LAK on r2SCAN geometries gives an In atom (neighbours O at 2.12, 2.15, 2.19, 2.20 and 2.35 Å; H at 1.97 Å; nearest metal Ga at 3.02 Å; 1.97 Å from the defect) at an O vacancy holding two H (charge 0; as two H on metals; the missing O was bonded to 1 In and 2 Ga; nearest metals Ga at 1.9 Å, In at 2.4 Å, In at 3.1 Å, Ga at 3.3 Å and Ga at 3.4 Å) in amorphous oxide of In and Ga in the atomic ratio 1:2 (remark: such values missed their lab check, which had only other elements; a learned potential made the glass; includes a lasting rearrangement of the glass) a nuclear quadrupole interaction constant C_Q(¹¹⁵In) of -130 MHz and a η_Q of 0.37.
rev-vdW-DF2 gives Mo(C6H6)(CO)3 adsorbed on Mo(110) a shortest Mo-Mo bond length at the adsorbate/surface interface of 2.84 angstrom, a closest C(ads)–Mo(surf) contact of 2.16 angstrom, a closest O(ads)–Mo(surf) contact of 2.11 angstrom, a r_max(Mo–C), adsorbate-internal bonds of 2.38 angstrom, a d_max(C-C) within the adsorbate of 1.42 angstrom and a r_max(C–O), adsorbate-internal bonds of 1.37 angstrom.
r2SCAN+rVV10 predicts that dichloro(tetramethylethylenediamine)cobalt adsorbed on hydroxylated α-Al2O3(0001), with 15.3 bridging OH per nm² (adsorbed as the whole molecule, 0.73 per square nanometre) has an E_def,surf of 0.15 eV, a distortion energy of the adsorbate, E_dist,ads of 0.04 eV, an interaction energy between the deformed adsorbate and the deformed surface of -1.30 eV and an adsorption energy contribution from nonlocal vdW correlation of -0.51 eV.
r²SCAN predicts that the germanium-vacancy pair (GeGa–VGa) in beta-Ga2O3 [C2/m] (charge -2, on the Ga site with 4 O at 1.84 to 1.87 Å, atom: O with 3 Ga at 1.89 to 1.94 Å, 2.0 Å from the defect) has a ground-state q_Bader(O) of -1.27 e and a defect-induced change in the Bader charge on oxygen of 0.04 e.
CCSD(T)//ωB97X-D3(BJ) predicts that the reaction NH2OH(g) + e⁻ → NH2⁺(g) + OH(g) + 2e⁻ (parent molecule: hydroxylamine) has a thermodynamic threshold (T = 0 K) of 13.75 eV.
rev-vdW-DF2//r2SCAN+rVV10 gives hydroxylated rutile SnO2(110), with 4.7 terminal OH and 4.7 bridging OH per nm², after adsorbing 4.7 HF per nm² (1.29 nm² cell) (remark: sensitive to the slab's thickness) a vacuum potential energy step change from the unmodified surface, relative to the deep-slab potential of -0.14 eV.
GGA-PBEsol predicts that rock salt Al0.83Sc0.17N with Y on 8.33% of the cation sites (stress-free, one quasi-random Al36Sc8Y4N48 cell) (remark: the same calculation in r2SCAN+rVV10 missed its lab check) has an E − E_wz of 142.5 meV per formula unit.
PBE0-D3(BJ) gives the gas-phase reaction PtO → Pt + O (remark: not checked against measurements; spin-orbit coupling is treated only roughly; a ground state's spin is unsure) a heat of reaction, ΔH, at 298 K of 347.3 kJ mol⁻¹ and a reaction entropy at 298 K and 1 bar of 112 J/(mol K).
HSE06 on r2SCAN geometries gives the coherent twin boundary on (111) in GaAs [F-43m] (a rotation twin, repeated every 36 Å) (remark: not checked against measurements) a computed reference band gap, defect-free bulk of 1.354 eV.
r2SCAN+rVV10 predicts that one F atom on free-standing monolayer h-BN with a four-atom hole (one N and its three neighbours) whose 6 rim atoms are replaced by O (at the transition state for permeation) has a guest–midplane distance of 0.02 angstrom, a F Bader charge of -0.12 e, a magnetic moment in the PAW sphere of F of 0.77 μB, a shortest distance between the guest F and the O atoms of the sheet of 2.54 angstrom, a shortest distance between the guest F and the B atoms of the sheet of 2.92 angstrom and a greatest distance by which a membrane atom is displaced of 0.04 angstrom.
HSE06 ΔSCF predicts that an Al atom (bonded to 3 O at 1.78 to 1.82 Å and 1 Al at 2.58 Å; 1.8 Å from the defect's centre; 1.9 Å into the amorphous Al2O3 from the interface at the Ga face (0001) of GaN) at an O vacancy (charge 0; 2.7 Å into the amorphous Al2O3 from the interface at the Ga face (0001) of GaN) in a stack of Al2O3 on (0001)-oriented GaN (remark: atoms' shifts narrowly missed their lab check; one small model of the interface; the glass has partly ordered; the frozen core made Al's shifts 12% off in test molecules) has an Al 2p binding energy shift relative to the average inside the defect-free amorphous Al2O3 of -1.49 eV.
HSE predicts that a vacancy of N next to interstitial H in wurtzite AlN [P63mc] (charge +1, spin 1/2, about C1 symmetry, nucleus: Al with 1 H at 1.76 Å and 3 N at 1.84 to 1.88 Å, 3.37 Å from the atom with the most spin) (remark: this charge is never the stable one; the isotropic part lacks core polarization) has a smallest-magnitude principal component of A(²⁷Al) of 18.3 MHz, a principal ²⁷Al hyperfine coupling of second-largest magnitude of 18.3 MHz and a largest-magnitude principal value of the ²⁷Al hyperfine tensor of 25.8 MHz.
r2SCAN-D4//ωB97X-D3(BJ) predicts that the gas-phase dissociation GaMe2(NCO) → GaMe(NCO) + CH3 (remark: not checked against measurements) has a bond dissociation energy (BDE) at 0 K of 2.95 eV.
transition-state theory on optB88-vdW//r2SCAN+rVV10 (no better than guessing on published processes) predicts that the initial uptake of Hf(NO3)4 with no inhibitor on bare Cu(111) versus amorphous Ta2O5 with 4.7 OH per nm² (precursor at 10 Pa) (remark: r2SCAN+rVV10 missed its lab check on sticking probabilities; first steps on ideal surfaces, not a film's selectivity; one patch of a glass that a learned potential made; the slab has a lower form; this approach missed its lab check on selectivity; uptake on Cu(111) may be too high; uptake on Ta2O5 may be too high) has a log10 of the uptake rate ratio of Cu(111) to Ta2O5 at 150 °C of 0.0, a log10 of the uptake rate ratio of Cu(111) to Ta2O5 at 250 °C of 0.0 and a log10 of the uptake rate ratio of Cu(111) to Ta2O5 at 350 °C of 0.0.
PBE0-D3(BJ)//ωB97X-D3(BJ) gives the unimolecular decomposition of SFBr(g) to SBr(g) and F(g) (remark: not checked against measurements) a bond dissociation energy (BDE) at 0 K of 3.35 eV.
optB88-vdW//rev-vdW-DF2 predicts that CH3CH(CH3)NCCHN adsorbed on the Al/Co-terminated CoAl(110) surface (remark: the same calculation in rev-vdW-DF2 missed its lab check) has a formation energy relative to CH4(g), NH3(g) and H2(g) of 4.29 eV.
r2SCAN+rVV10 predicts that monoclinic (P21/c) ZrO2 with Er on 6.25% of the cation sites and compensating vacancies on 1.56% of the O sites (stress-free, one quasi-random Zr30Er2O63 cell) has an effective coordination number around Er of 6.8, a mean bond distance of Er to its bonded neighbours of 2.263 angstrom, an effective coordination number around Zr of 6.6, a mean bond distance of Zr to its bonded neighbours of 2.138 angstrom, an effective coordination number around O of 3.4 and a mean bond distance of O to its bonded neighbours of 2.144 angstrom.
LAK on r2SCAN geometries predicts that a Ga atom (neighbours O at 1.87, 1.88, 1.89, 1.94 and 2.11 Å; nearest metal Ga at 2.92 Å; 3.05 Å from the defect) at interstitial H (charge 0; as H on metal; nearest metals Ga at 1.7 Å, Ga at 2.7 Å, In at 2.9 Å, Ga at 3.0 Å and Ga at 3.1 Å) in amorphous multicomponent oxide with In, Ga and Zn cations in a mole ratio of 1:2:1 (remark: a learned potential made the glass; this form is never the stable one in HSE06) has a s-orbital spin population in the atom's PAW sphere of -0.001 electrons, a p contribution to the atom's net spin in its projector augmented-wave (PAW) sphere of -0.001 electrons and an atomic d spin population ρ_d within the PAW radius of 0.000 electrons.
ωB97X-D3(BJ) gives the transition state of the gas-phase protolysis Ir(acac)3 + HCl → Ir(acac)2Cl + Hacac (singlet path; Hacac: acetylacetone (enol), acac: acetylacetonate) an absolute value of the imaginary frequency of 174 1/cm and a Hirshfeld fragment charge (first reactant) of 0.32 e.
HISS gives a vacancy of O next to a vacancy of O in bixbyite In2O3 [Ia-3] (net spin 1 μB at charge +3 and 0 μB at charge +2, in a metastable form at charge +3) (remark: one charge is never the lowest (negative U); the pair isn't bound at some charges; such barriers missed their lab check, and real ones can be far lower) an activation barrier for capture of an electron at charge +3, Marcus model of 0.26 eV.
r2SCAN+rVV10 gives Al,W-codoped polar orthorhombic Hf0.5Zr0.5O2 (Pca2₁) with 6.25% Al and 3.12% W on the cation sites (0 GPa, Zr15Hf14Al2WO64 quasirandom supercell, single configuration) (remark: not checked against measurements) an average high-frequency dielectric constant ε_∞ of 4.89.
ωB97M-V//ωB97X-D3(BJ) gives gaseous TeCl3 (name: tellurium trichloride) a cation relaxation energy (E_relaxed − E_neutral geometry) of -1.62 eV and a ΔE_relax (anion, neutral geometry → anion geometry) of -0.74 eV.
r2SCAN-D4/SMD//B3LYP-D4 gives water-induced Si–Si bond scission in the SiH(SiH3)2-SiH3 cluster model of silicon in aqueous solution (+3 explicit H2O, pure H2O, direct, no adduct) (remark: this method missed its lab check; in ωB97M-V/SMD it lies below a neighboring minimum, so is no barrier from that side) a G(TS2, 2 H transfers) − G(separated reactants) at 25 °C of 115.9 kJ mol⁻¹.
DD-r2SCAN predicts that a vacancy of Ga in InGaZnO4 [P2/m] (with its cations ordered, net spin 1 μB at charge 0 and 0 μB at charge -1) (remark: one charge is never the lowest (negative U); the same atoms are lower as another defect) has a total mass-weighted distortion ΔQ (0/-1) of 3.94 amu^½ Å and a maximum atomic displacement between charge states 0 and -1 of 0.33 angstrom.
r2SCAN+rVV10 gives C2H2 adsorbate on the (101) surface of α-cristobalite SiO2 bearing 2.4 Me3SiO– and 2.4 OH groups per nm² (adsorbed as the whole molecule, 0.61 per square nanometre) (remark: not checked against measurements; one of several forms of this termination; at best metastable, as a reacted form is lower in r2SCAN+rVV10) an adsorption energy, negative when adsorption is favourable of -0.35 eV.
r2SCAN+rVV10 predicts that an F atom (bonded to C, and to Ti of the surface; F-C 1.57 Å, F-surface Ti 2.10 Å; one of 2 alike) of intact adsorbed hexafluorobutadiene on bare C54-TiSi2(001) (coverage 0.64 per nm²) (remark: the thin slab distorts; the surface is metastable, as it has a lower form; at best metastable, as a reacted form is lower) has a vertical distance above the highest heavy atom of the adsorbate-free surface of 2.0 angstrom.
HSE gives a Si dangling bond with mixed back-bonding (two O, one Si) near SiO2-covered Si(001), model 2 (0.9 Å into the amorphous SiO2 from interface 1, total charge 0, reaction: Si-H + H2O → Si-OH + H2) (remark: one path at one site in one model; the products have a lower arrangement; not checked against measurements) a final-state energy relative to the isolated neutral passivated site and gas-phase H2O of 0.05 eV.
r2SCAN ΔSCF on HSE06 geometries predicts that a Si atom (bonded to 1 O at 1.68 Å and 3 Si at 2.37 to 2.46 Å; 1.4 Å from the defect's centre; 0.5 Å into the Si from the interface) at an O vacancy (charge 0; 0.2 Å into the amorphous Al2O3 from the interface) in a stack of Si(001) with an overlayer of Al2O3 (remark: atoms' shifts narrowly missed their lab check; one small model of the interface; includes a wider rearrangement of the stack; the frozen core made Si's shifts 12% too large in test molecules) has a ΔBE(Si 2p) vs. the interior mean of defect-free Si of 1.05 eV.
r2SCAN + Landauer transport gives Mo at the Σ7 (21-30)[0001] symmetric tilt grain boundary in hcp Ru (substituted for Ru, areal solute concentration 3.28 atoms/nm²) (remark: this method missed its lab check on pure metals' clean boundaries; may not be converged) an additional specific resistance due to the solute of 0.104 fΩ m², a RA product of 0.680 fΩ m², a mean electron reflection probability of 49.9 % and an areal Landauer conductance of 0.7340 ×10¹⁵ S/m².
optB88-vdW//rev-vdW-DF2 predicts that the reaction Ti(CH3C(CH2)CH3)CpCl2* → TiCpCl2* + CH3C(CH2)CH3* on Al-terminated γ-TiAl(110) (remark: the same calculation in rev-vdW-DF2 missed its lab check; no saddle, as the path falls straight to the products) has a barrier along the proposed path, relative to the adsorbed reactant of 0.15 eV.
HSE predicts that a tantalum-for-hafnium substitution (TaHf) in m-HfO2 (net spin moment: 0 μB for charge +1, 1 μB for charge 0) (remark: such barriers missed their lab check, and real ones can be far lower) has an activation barrier for capture of an electron at charge +1, Marcus model of 0.02 eV.
PBEsol ΔSCF on r2SCAN geometries predicts that the silicon-vacancy pair (SiHf–VO) in ordered Hf0.5Zr0.5O2 [Pc] (polar orthorhombic phase, Hf and Zr in alternate (001) planes, charge 0, on the O site with 2 Hf at 2.04 to 2.13 Å and 1 Zr at 2.17 Å, atom: O with 1 Si at 1.69 Å and 2 Zr at 2.12 to 2.25 Å, 1.7 Å from the defect) (remark: such values missed their lab check) has an O 1s binding energy shift with respect to the corresponding site in the pristine bulk of 0.75 eV and an O 1s core-level binding energy shift relative to the average over O sites in the perfect crystal of 0.53 eV.